When the (131) surface of CaMg5Se6 [C2/m] (ending in CaMg5Se5 over Se) is calculated with r2SCAN, the calculated gap at face is 2.83 eV. When a (001) slab of Ag2CdSnSe4 (silver cadmium tin selenide) [I-42m] (half a plane of Ag termination above 2 Se) is calculated with r2SCAN+rVV10, the calculated gap at face is 0.14 eV. When a (10-11) slab of MgPdF6 (magnesium palladium fluoride) [R-3] (half a plane of Mg termination above F) is calculated with r2SCAN, the calculated gap at face is 1.36 eV. When copper(II) orthovanadate (010) [P21/c] (O (out of CuO) termination above Cu (out of CuO), O, V, CuO4, V, O and CuO) is calculated with r2SCAN, the calculated gap at face is 0.60 eV. We ran r2SCAN+rVV10 on GST-124 (010) [Pbam] (Te termination above Sb) and found that its calculated gap at face is 0.14 eV. When the (110) surface of MgCdTe2 [Pmc21] (ending in MgCdTe2 over MgCdTe2) is calculated with r2SCAN+rVV10, the calculated gap at face is 2.07 eV. When a (101) slab of CuGa4AlTe8 (copper gallium aluminum telluride) [P-42m] (2 Te termination above 2 Ga) is calculated with r2SCAN+rVV10, the calculated gap at face is 0.51 eV. When a (10-1) slab of Ca2CrNbO6 (calcium chromium niobium oxide) [P21/c] (2 O termination above O) is calculated with r2SCAN+U, the calculated gap at face is 1.79 eV.